We ran DFT (PBEsol) on Ga2 P1 Sb1 [Cm] and found that its average volume per atom is 24 Å^3/atom. When iron substituting for copper in Ba2 Cu1 Zn1 [P63/mmc] (1 in 8) is calculated with r2SCAN meta-GGA, the D(E) averaged from about 0.4 eV below to about 0.4 eV above EF is 0.801 states/eV per atom and the largest atomic spin magnetic moment is 2.960 Bohr magnetons. We ran DFT (PBEsol) on the (100) surface of BaAuAl2Ge [I4mm] (13.3 Å film) and found that its E_vac − EF is 3.5 eV. When the (100) surface of HfO2 [Pmn21] (8.5 Å film) is calculated with HSE06 hybrid DFT, the EA is 1.7 eV. Measurements on HfO2 (phase not stated) find an electron affinity of 2.7 eV. We ran DFT (PBEsol) on Te substituting for Se in rock-salt ScSe [Fm-3m] (1 in 16) and found that its ΔE_sub is 1.2 eV. We ran HISS on the (100) face of Mn1 Nb2 Si2 [P4/mbm] (6.3 Å film) (remark: not the ground state; doubtful: it includes the strain energy of another functional's geometry) and found that its E_surf is 2.7 J m-2. We ran r2SCAN meta-GGA on tantalum substituting for vanadium in Br1 Cl5 Rb2 V1 [I4mm] (1 in 4) and found that its total spin moment per cell is 4 Bohr magnetons. When a neutral Na vacancy in NaTlS3 [Cm] (30-atom cell, from the pure elements) is calculated with r²SCAN+SOC (remark: doubtful: it includes the strain energy of another functional's geometry), the formation energy E_f is 2.6 eV. We ran HSE06 hybrid DFT on the (11-20) face of As2 Ga2 In3 Sb3 [R3m] (6.6 Å film) (remark: doubtful: it includes the strain energy of another functional's geometry) and found that its E_surf is 0.5 J m-2. When a neutral magnesium-site vacancy (site 2 of 3) in Mg3 O8 Sc2 Si1 [Cm] (28-atom cell, from the pure elements) is calculated with HSE06 hybrid DFT, the formation energy E_f is 9.3 eV. We ran DFT-LDA on a neutral oxygen-site vacancy (4-fold site) in Hf1 Li2 O6 Te1 [R3] (70-atom cell, from the pure elements) (remark: doubtful: it includes the strain energy of another functional's geometry) and found that its formation energy E_f is 3.4 eV. We ran r2SCAN meta-GGA on the (100) face of Co1 Si3 Zr1 [Cmmm] (7.6 Å film) and found that its D(E) averaged from about 0.2 eV below to about 0.2 eV above EF is 0.617 states/eV per atom. We ran HISS on the (010) face of Ni3 Rh1 Si2 [Pmc21] (6.9 Å film) (remark: doubtful) and found that its E_vac − EF is 4.7 eV. When germanium substituting for carbon (next to 3 Mo and 1 Ta) in C3 Mo1 Si1 Ta1 [P3m1] (1 in 12) is calculated with r2SCAN meta-GGA, the unit cell dimension a is 3.228 Å, the cell parameter along the c axis is 8.633 Å, the avg. dopant–NN distance (4 neighbors) is 2.503 Å and the atomic volume change ΔΩ/Ω0 is 4.795 %. When a neutral molybdenum-site vacancy in Mo1 W2 [Cmmm] (24-atom cell) is calculated with r²SCAN-L, the D(E) averaged from about 0.4 eV below to about 0.4 eV above EF is 0.551 states/eV per atom. When Gd2Nb2PO7 [P1] (far pair) is calculated with r2SCAN meta-GGA, the total spin moment per cell is 28 Bohr magnetons and the largest atomic spin magnetic moment is 6.753 Bohr magnetons. We ran DFT (PBEsol) on iridium substituting for platinum in L10 CoPt (6.25% Ir) and found that its D(E) averaged from about 0.4 eV below to about 0.4 eV above EF is 1.203 states/eV per atom, its spin polarisation near the Fermi level is -47.31 %, its total spin moment per cell is 35.72 Bohr magnetons and its largest atomic spin magnetic moment is 1.877 Bohr magnetons. We ran MACE-MPA-0 (machine-learned potential) on the (10-10) surface of ThNiAl [P-62m] (18.0 Å film) and found that its E_surf is 1.3 J m-2. We ran r2SCAN meta-GGA on the (101) face of Ba1 Se4 Ti1 Zn1 [P4/nbm] (9.6 Å film) and found that its E_surf is 0.5 J m-2. We ran r2SCAN meta-GGA on the (001) surface of AgCuAu2Sn2 [Immm] (13.5 Å film) and found that its mean distance to the closest neighbouring atom is 2.787 Å, its separation of the film's two opposite outermost atomic planes is 11.35 Å and its minimum nearest-neighbour distance is 2.720 Å. When a (100) surface slab of Al3 Ba1 Zn1 (about 13 Å thick, with Mg for the outermost Zn) is calculated with DFT (PBEsol), the E_vac − EF is 3.6 eV. When the (11-20) face of Cl6 Cr1 Cs1 V1 [P312] (9.3 Å film) is calculated with PET-OMat-S (machine-learned potential), the E_surf is 0.2 J m-2. When Au substituting for Ni (11-fold site) in Ni5Si2 [P2/m] (1 in 20) is calculated with optB86b-vdW (remark: doubtful: it includes the strain energy of another functional's geometry), the ΔE_sub is 1.1 eV. We ran DD-r²SCANH on Co1 Na4 O4 [P-1] (remark: not the ground state) and found that its calculated widest gap in the density of states around EF is 4.588 eV, its calculated E_gap (HOMO-LUMO) is 4.588 eV and its largest atomic spin magnetic moment is 3.297 Bohr magnetons.